Calculated properties

[RPBE//r2SCAN+rVV10] otherwise clean Ge0.875Sn0.125(001)-2×1, strained to the lattice of Ge (−1.9%), reaction H* + H* → H2(g) (recombinative desorption) at the two atoms of one dimer (Ge-H and Ge-H), 2.56 nm² cell (remark: r2SCAN+rVV10 missed its lab check on barriers; a higher saddle may lie on the way; one random arrangement of the alloy; other bonds change too; the surface rearranged as it relaxed): forward reaction barrier, E_a,fwd = 1.71 eV, reverse barrier from the adsorbed products = 1.03 eV
[B2GP-PLYP-D3(BJ)//ωB97X-D3(BJ)] the gas-phase dissociation B2(OH)4 → HOB(OH)B(O)OH + H, parent molecule: tetrahydroxydiboron (remark: not checked against measurements): BDE at 0 K = 4.57 eV
[r2SCAN on HSE06 geometries] InGaZnO4 in P2/m, N on O's site next to Si on Ga's site, Ga and Zn ordered in rows, charge +1, spin 1/2, on the O site with 2 Ga and 2 Zn at a mean 2.03 Å, about C1 symmetry, nucleus: O with 1 Ga at 1.85 Å and 2 Zn at 1.95 to 1.96 Å, 2.67 Å from the atom with the most spin (remark: in a test radical the isotropic part was over 25% off the all-electron value): isotropic ¹⁷O hyperfine constant A_iso = -32.5 MHz, electron–nuclear dipolar coupling constant T for ¹⁷O (A∥ = A_iso + 2T) = -11.8 MHz
[HSE06 hybrid DFT] H interstitial in amorphous In-Ga-O (In:Ga = 1:2), 180-atom sample no. 5 (remark: a learned potential made the glass; not checked against measurements; the RPA puts such levels lower in energy): E_c − E(+1/-1) between the ground-state sites of the two charge states (q = -1: hydride only) = -0.67 eV, CTL (+1/-1) depth from the CBM, most stable site at each charge = -0.43 eV
[CCSD(T)//ωB97X-D3(BJ)] gas-phase ion-pair formation e⁻ + GeH(OMe)2 → Ge(OMe)2⁺ (rearranged) + H⁻ + e⁻ (remark: not checked against measurements): thermodynamic energy threshold E_thr at 0 K = 9.36 eV
[r2SCAN meta-GGA] a regular In-O bond near the interface of amorphous Al2O3 on amorphous InGaZn4O7, 2.0 Å into the amorphous InGaZn4O7 from interface 2, total charge 0, reaction: In-O + H2O → In-OH + H-O (remark: one path at one site in one model; more than one step, with one saddle converged; not checked against measurements): ΔE_TS vs. neutral site + H2O(g) = 0.80 eV
[PBEsol ΔSCF on HSE06 geometries] Si(001)–SiO2 interface, Si atom (bonded to 3 O at 1.62 to 1.63 Å and 1 Si at 2.48 Å; 1.2 Å from the defect's centre; 4.9 Å into the amorphous SiO2 from the interface) at an O vacancy (charge 0; 3.9 Å into the amorphous SiO2 from the interface) in a stack (remark: atoms' shifts narrowly missed their lab check; one small model of the interface; the frozen core made Si's shifts 12% too large in test molecules; includes this model's interface dipole): Si 2p core-level shift relative to the mean binding energy inside defect-free Si = 3.17 eV, Si 2p initial-state shift with respect to the average binding energy in the interior of the silicon without the defect = 1.36 eV, final-state relaxation part of the Si 2p chemical shift vs. the average line inside defect-free silicon = 1.81 eV
[ωB97M-V/SMD//B3LYP-D4 with no outer waters] [Ni(C8H4O4)(H2O)5] species in an aqueous medium, octahedral, triplet, ligand bound by 1 carboxyl O; ligand, in any protonation state: phthalate: HOMO energy = -9.111 eV, LUMO energy (may be a diffuse state) = 0.595 eV, implicit-solvent free energy of solvation = -229.0 kJ/mol, dipole magnitude = 15.58 D
[optB88-vdW on rev-vdW-DF2 geometries] pristine Cu(100), ordered monolayer of the phosphonic acid C10H6F17O3P (R-PO(OH)2 → RPO3* + H2, R = 1H,1H,2H,2H-perfluorodecyl), 2.25 molecules per nm², 1 per cell (remark: not checked against measurements): SAM formation energy per molecule vs the unfunctionalized surface and gas-phase precursor (negative if exothermic) = -2.39 eV
[r2SCAN + spin-orbit coupling + Boltzmann transport with a constant mean free path] rock-salt YTe in Fm-3m, r2SCAN structure (remark: not checked against measurements; without dispersion, so weakly bound layers or chains may lie too far apart; the lattice has imaginary phonons at 295 K in one or more functionals): [ρ(B) − ρ(0)]/ρ(0) (orbital, B ⊥ J, mean of three axes, Bλ = 100 T nm) = 0.75 %, [ρ(B) − ρ(0)]/ρ(0) (orbital, B ⊥ J, mean of three axes, Bλ = 1000 T nm) = 14 %, orbital contribution to the longitudinal magnetoresistance at Bλ = 100 T nm, averaged over x, y and z = 0.35 %, orbital contribution to the longitudinal magnetoresistance at Bλ = 1000 T nm, averaged over x, y and z = 2.9 %
[r2SCAN meta-GGA] amorphous In-Zn-O with In:Zn = 1:1, In atom (bonded to 5 O; 3.42 Å from the defect) at interstitial H (charge +1; as a hydroxyl; nearest metals In at 2.6 Å, In at 2.6 Å, In at 2.7 Å, In at 2.8 Å and In at 2.8 Å) (remark: such values missed their lab check, which had only other elements; a learned potential made the glass; includes a lasting rearrangement of the glass): C_Q (e²qQ/h) of ¹¹⁵In = -207 MHz, electric field gradient asymmetry parameter = 0.75
[ωB97M-V with measured sublimation enthalpies] reaction Ru(C6H6)(chd)(g) + 12 HCOOH(g) → Ru(s) + 24 CO(g) + 19 H2(g), chd: 1,3-cyclohexadiene (remark: this method missed its lab check): Δ_rH(298 K) = 17.65 eV
[RPBE//rev-vdW-DF2] reaction Ni(iPr-dad)2* → Ni(iPr-dad)* + iPr-dad* on Ni/Si-terminated NiSi(111), iPr-dad: 1,4-diisopropyl-1,4-diazabutadiene (remark: the path may rise further; only an estimate, as no saddle converged): apparent activation energy relative to the gas-phase reactant = 1.22 eV
[HSE06 + Boltzmann transport with a constant mean free path] Chevrel phase LuMo6S8, r2SCAN structure (remark: the same calculation in r2SCAN missed its lab check; so anisotropic that a polycrystal's value can lie far from the mean): Hall carrier concentration n_H at 295 K (from the magnitude of the mean R_H) = 0.396 ×10²² cm⁻³, Hall mobility at 295 K normalized to a 1 nm mean free path = 3.32 cm²/Vs
[PBEsol + Kubo-Greenwood] molybdenum (Mo) in Im-3m, randomly distributed substitutional P on Mo sites, 12.0 per 100 lattice sites, atoms at rest, averaged over directions (remark: not checked against measurements): residual resistivity ρ_0 = 83.4 μΩ-cm, ratio of residual resistivity ρ_0 to defect content = 7.0 μΩ cm per % of sites
[scalar-relativistic Hartree-Fock] an isolated pair of neutral Sb and Hg atoms, lowest electronic state found, relative to the separate atoms (remark: not checked against measurements): interaction potential at an internuclear distance of 0.9 Å = 550.2 eV, interaction potential at an internuclear distance of 1 Å = 353.8 eV, interaction potential at an internuclear distance of 1.1 Å = 229.1 eV, interaction potential at an internuclear distance of 1.2 Å = 149.3 eV, interaction potential at an internuclear distance of 1.3 Å = 97.62 eV, interaction potential at an internuclear distance of 1.4 Å = 64.20 eV